Computed values

At the r2SCAN+rVV10 level, Ba$_{2}$HfS$_{3}$Se (Immm) shows a hole effective mass along [001] of 0.58 m_e, a m$_{h}$* (∥ b) of 1.3 m_e and a m$_{h}$* along a of 1.8 m_e. At the r2SCAN+rVV10 level, AlS$_{2}$Sn (P3m1) shows a L* of 68, a colour parameter a* of 0.00, a CIELAB b* of 13 and a C* (CIELAB color) of 13. At the r2SCAN+rVV10 level, Ba$_{2}$F$_{2}$Sb$_{3}$Sr$_{4}$ (I4/mmm) shows a bulk modulus B of 40 GPa. At the r2SCAN+rVV10 level, PTe$_{3}$Y$_{4}$ (Cmmm) shows a λ$_{dip}$ (reflectance) of 600 nm and a reflectivity at the bottom of the spectral dip of 23 %.